First-principles data

* (101)-oriented alpha-cristobalite SiO₂ with 4.9 Q3 Si-OH surface sites per nm², band of the Si-O stretch of OH bonded to Si (mixed with the bend of OH bonded to Si; motion of the slab's own bonds; 5 modes per cell) at the reacting site before the step O-H* + Hf(MeCp)2Me(OMe) → O-Hf(MeCp)2(OMe)* + CH4, in-plane cell area of 1.6 nm²: DFT-PBEsol (remark: such values missed their lab check in r2SCAN+rVV10) harmonic wavenumber (intensity-weighted mean) 905 cm-1
* a shorted capacitor of polar (Pca21) ZrO2 (001) between Ti-ended TiN(111) electrodes, 8 cation planes thick, rock-salt TiN strained to fit the film, abrupt single-domain model, polarization counted from cubic fluorite, with 1/2 F added for each outermost cation at its top interface, polarized toward the top interface: LDA on r2SCAN+rVV10 geometries (remark: not checked against measurements; a band edge is near the Fermi level in r2SCAN+rVV10, so carriers may spill into the film in the reference capacitor; electrons in the film probably pin an interface's barrier in the reference capacitor) shift of the top interface's electron barrier from the stoichiometric interface's 0.43 eV
* MoO₂Br₂* on NH-precovered Mo(321), 12.6 NH nm⁻², in-plane cell area 1.11 nm²: rev-vdW-DF2 (remark: it may split as it lands; a ligand has nearly left the adsorbed molecule) shortest bond from adsorbate Mo to surface Mo 2.75 Å, shortest bond from adsorbate Br to surface Mo 2.62 Å, longest Mo-Br bond length within the adsorbate 3.10 Å, longest Mo-O bond length within the adsorbate 1.76 Å
* near-interface N vacancy in HfO₂/GaN(0001), interface 2: N-polar GaN(0001̄) against HfO₂, site 6.2 Å into GaN with 4 Ga neighbours: HISS (remark: one site in one model; the same calculation in HSE06 missed its lab check) transition level above valence band of GaN (+3/+1) 1.02 eV, transition level above valence band of GaN (+1/0) 3.62 eV, transition level above valence band of GaN (0/-1) 3.61 eV
* Al in place of Si at the coincident-lattice interface between the Si-terminated (111) face of NiSi₂ and the Ti-terminated (111) face of TiN, 0.88 nm² of interface per solute atom, surface cell ratio 7:12, relative rotation 10.9°, residual TiN strain -2.8% / -2.8%: DFT-r2SCAN (remark: this method missed its lab check; an idealized interface, with no sites tried inside the TiN; the conductor would break within itself first) Rice-Wang change in the work of separation per solute atom (negative if embrittling) (solute on the NiSi2 fracture surface) 0.10 eV, change in the work of separation per area (solute on the NiSi2 fracture surface) 0.02 J/m²
* fluorinated monoclinic HfO₂(1̄11) surface at a F coverage of 18.3 nm⁻², etch step HCl(g) → Cl (on 1 Hf) + H (on 1 O), with the surface's Hf-F and Hf-F formed, and O-Hf and Hf-F parted (HCl splitting its H-Cl bond, starting over Hf and O), surface area of 1.31 nm² per cell: HSE06-D3(BJ)//r2SCAN+rVV10 (remark: not checked against measurements; a higher saddle may lie on the way; the saddle covers only a later part of the step; the saddle covers only part of the step; the surface is metastable, as it has a lower form) reverse barrier 0.09 eV
* MgO(111) with a bridging OH density of 13.1 nm⁻², band of the O-H stretch of hydrogen-bonded OH bonded to three Mg (3 modes per cell) at the reacting site after the step O-H* + HfCl4 → O-HfCl3* + HCl, in-plane cell area of 0.9 nm²: r2SCAN+rVV10 (remark: not checked against measurements; the product may have lower forms) infrared intensity (per cell, field normal to the surface) 260 km/mol
* gas-phase addition of Si₂H₆ to VOCl₃ to form V(SiH₃O)(SiH₃)Cl₃: transition-state theory with Eckart tunneling on ωB97M-V//ωB97X-D3(BJ) (remark: not checked against measurements; may be far slower at low pressure) log10 of the reaction probability per collision (100 °C, high-pressure limit) -21.8, log10 of the reaction probability per collision (200 °C, high-pressure limit) -18.4, log10 of the reaction probability per collision (300 °C, high-pressure limit) -16.2, log10 of the reaction probability per collision (400 °C, high-pressure limit) -14.6
* antimonselite (antimony triselenide), Taᵢ: r2SCAN+rVV10 (remark: this charge state isn't settled) distance from the Ta atom to its nearest neighbour, Se (charge +5) 2.41 Å, distance from the Ta atom to its nearest neighbour, Se (charge -1) 2.38 Å
* Si₂H₆(ads) → SiH₃SiH₂(ads) + H(ads) on Si-terminated PtSi(011), axes b < a < c, at an Cl precoverage of 6.3 nm⁻², in-plane cell area 1.58 nm²: rev-vdW-DF2 (remark: this method missed its lab check on clean surfaces' barriers) activation barrier from the adsorbed reactant 0.49 eV, energy of the transition state relative to the gas-phase reactant 0.22 eV
* vapor-phase protonolysis of Sn(N(CH₃)₂)4 with HCl, yielding Sn(N(CH₃)₂)3Cl + HN(CH₃)₂: ωB97M-V//ωB97X-D3(BJ) reaction enthalpy at 298 K -96.8 kJ/mol, Gibbs energy of reaction at 100 °C and 1 bar -110.5 kJ/mol, Gibbs energy of reaction at 200 °C and 1 bar -114.5 kJ/mol, Gibbs energy of reaction at 300 °C and 1 bar -118.4 kJ/mol, Gibbs energy of reaction at 400 °C and 1 bar -122.2 kJ/mol
* rutile tin dioxide [P4₂/mnm], Cd_{Sn}, charge 0, spin 1, about D2h symmetry, nucleus: Sn with 6 O at 2.06 Å, 3.72 Å from the atom with the most spin, mean of 4 alike: r2SCAN on HSE06 geometries net spin on the atom (in its Voronoi cell) -0.001 electrons
* β-Si₃N₄(0001) with surface densities of 6.0 nm⁻² for NH₂ and 6.0 nm⁻² for NH, band of the Si-N stretch of NH2 bonded to Hf and Si (3 modes per cell) at the reacting site after the step N-H* + HfI4 → N-HfI3* + HI, in-plane cell area of 1.5 nm²: DFT-PBEsol (remark: the product may have lower forms) mean length of the stretching bonds 1.762 Å
* monoclinic gallium(III) oxide, Zn_{Ga}–Al_{Ga}, charge +1, spin 1, on the Ga site with 4 O at a mean 1.84 Å and the Ga site with 6 O at a mean 2.00 Å, about C1 symmetry, nucleus: Zn with 4 O at 1.85 to 2.02 Å, part of the defect, 2.02 Å from the atom with the most spin: PBEsol on HSE06 geometries quadrupole coupling eQVzz/h of ⁶⁷Zn -25.0 MHz, net spin on the atom (in its Voronoi cell) 0.026 electrons
* boron carbide [Cm], Agᵢ, atoms exchanged with reservoirs of the pure elements: DFT-HSE06 (remark: a lower state may be missing; not checked against measurements) formation energy with Fermi level in mid gap 7.63 eV, most stable charge with Fermi level in mid gap 1 e, formation energy with Fermi level at valence band top (charge +1) 5.72 eV, formation energy with Fermi level at valence band top (charge -1) 11.06 eV
* ditungsten carbide [P3̄1m], interstitial Os diffusion: PBEsol on r2SCAN geometries (remark: not checked against measurements) migration barrier (within the (001) plane) 0.52 eV, migration barrier (in all three dimensions) 1.86 eV, solution energy at the highest saddle (against bulk Os) 6.62 eV